Crystal & Case & Functional & Remark & Electronic reaction energy [eV] & Reaction free energy with each gas at 1 bar (200 °C) [eV] & Reaction free energy with each gas at 1 bar (300 °C) [eV] & Reaction free energy with each gas at 1 bar (400 °C) [eV] \\
\hline
the reaction Ir(hfac)(CO)2(g) + 15/2 O3(g) → Ir(s) + 5/2 CF2O(g) + 9/2 CO2(g) + 15/2 O2(g) + HF(g) & hfac: hexafluoroacetylacetonate & r²SCAN+rVV10//rev-vdW-DF2 & this method missed its lab check, putting depositions too far uphill & -29.72 & -34.65 & -35.68 & -36.68 \\